[HSE06 with spin–orbit coupling] PtBe5 (F-43m), electrons: maximum S²σ/τ at room temperature = 27 ×10¹⁰ W/(m K² s), maximum S²σ/τ at 600 K = 69 ×10¹⁰ W/(m K² s), maximum S²σ/τ at 900 K = 110 ×10¹⁰ W/(m K² s)
[HSE06 with spin–orbit coupling] SnSbBS4 (P21), free holes: maximum S²σ/τ at room temperature = 7.7 ×10¹⁰ W/(m K² s), maximum S²σ/τ at 600 K = 15 ×10¹⁰ W/(m K² s), maximum S²σ/τ at 900 K = 21 ×10¹⁰ W/(m K² s)